Compound & Space group & Case & Functional & Remark & Surface energy [J/m2] & experiment \\
\hline
orthorhombic tridymite (SiO2) & C2221 & (110) face, 4.4 Å thin film & non-SCC DFTB (tight binding) & - & 0.71 & SiO2 (amorphous): mean surface energy = 0.27 J/m² (surface enthalpy) \\
Fe2CoPd(110) slab & P4/mmm & 5.7 Å thin film & PBEsol & - & 2.34 & - \\
Sc2SnO5(001) slab & Cmcm & 5.2 Å thin film & PBEsol & - & 1.49 & - \\
CsCl-type MgDy(110) slab & - & 5.3 Å thin film & PET-OMat-S (machine-learned potential) & - & 0.86 & - \\
ordered Sc0.8Al0.2N(110) slab & I4/m & 14.7 Å thin film & PET-OMAD-S (machine-learned potential) & - & 2.14 & - \\
Ca3Cu2O4Cl2(101) slab & I4/mmm & 7.6 Å thin film & r2SCAN & doubtful: it includes the strain energy of another functional's geometry & 0.99 & - \\
YNi2Si2(100) slab & I4/mmm & 5.9 Å thin film & PBEsol & - & 2.03 & - \\
α-NiS & P63/mmc & (11-20) surface, 8.5 Å film & PBEsol & - & 0.66 & - \\
Fe2CoMn(110) slab & P4/mmm & 3.9 Å thin film & PBEsol & - & 2.96 & - \\
WMoN(110) slab & P2/m & 9.9 Å thin film & r2SCAN & - & 2.47 & - \\
NiAs-type ScTe(10-10) slab & P63/mmc & 3.5 Å thin film & PBE & doubtful: it includes the strain energy of another functional's geometry & 0.61 & - \\
AlH3 & R-3c & (11-20) surface, 6.7 Å film & PBE+D3 & doubtful: it includes the strain energy of another functional's geometry & 0.74 & - \\
tetragonal MoGe2(101) slab & - & 6.2 Å thin film & PBE & - & 1.60 & - \\
ferrotapiolite (FeTa2O6) & - & (100) face, 7.2 Å thin film & r2SCAN & doubtful: it includes the strain energy of another functional's geometry & 1.23 & - \\
ordered Hf0.5Zr0.5(10-10) slab & R-3m & 6.4 Å thin film & PBE & - & 1.60 & - \\
Au4Ag(001) slab & Immm & 14.7 Å thin film & PBE & - & 0.88 & - \\
Pd2Zn(010) slab & Pnma & 6.3 Å thin film & PBE & - & 1.32 & - \\
Ta2O5 & Cmmm & (010) surface, 6.5 Å film & BLYP & doubtful: it includes the strain energy of another functional's geometry & 0.46 & - \\
B1 AlN(110) slab & - & 15.7 Å thin film & PBEsol & - & 3.39 & - \\
RhCo(010) slab & Amm2 & 5.5 Å thin film & PBEsol & - & 2.77 & - \\
TiMo(100) slab & Cmmm & 9.5 Å thin film & PBE & - & 2.44 & - \\
SnBi(100) slab & I-4m2 & 18.6 Å thin film & r2SCAN & doubtful: it includes the strain energy of another functional's geometry & 0.30 & - \\
B3Al2As5 & C2 & (100) surface, 16.5 Å film & PBE & - & 1.29 & - \\
ScNbSi4(010) slab & Amm2 & 5.5 Å thin film & LDA & doubtful: it includes the strain energy of another functional's geometry & 2.17 & - \\